With r²SCAN+rVV10, we obtain for an isolated Sb adatom on Al(110) a distance to the closest Al atom at the transition state for the easiest surface hop of 2.58 angstrom, a height h at the TS of the most favorable hop, above the top atom of the clean surface of 2.02 angstrom, a Bader charge at the transition state of the lowest-barrier hop of -1.18 e and an abs(μ_spin) on the adatom (Hirshfeld, easiest-hop saddle) of 0.00 μB.